First-principles data

* clean (110) surface of tungsten, one impact of a neutral 50 eV Ar atom, incident at 30° from the normal, on a line that passes 0.55 Å from W at the top and 0.63 Å from W 2.1 Å below the top, slab at 0 K: r2SCAN molecular dynamics (remark: one trajectory, not a mean) Ar projectile depth at deepest penetration (from the topmost host atom, positive downward) -1.20 Å, minimum projectile–W separation during the impact 1.38 Å, largest kinetic energy acquired by a recoiling W atom of the target 18.61 eV
* rearranged form of bare β-Si3N4(0001), one impact of a neutral 50 eV Ar atom, incident at 75° from the normal, on a line that passes 0.98 Å from N at the top and 1.38 Å from Si 0.6 Å below the top, slab at 0 K: r2SCAN molecular dynamics (remark: one trajectory, not a mean) Ar projectile depth at deepest penetration (from the topmost host atom, positive downward) -1.32 Å, minimum projectile–N separation during the impact 1.63 Å, minimum projectile–Si separation during the impact 2.29 Å, largest kinetic energy acquired by a recoiling Si atom of the target 1.48 eV, largest kinetic energy acquired by a recoiling N atom of the target 5.89 eV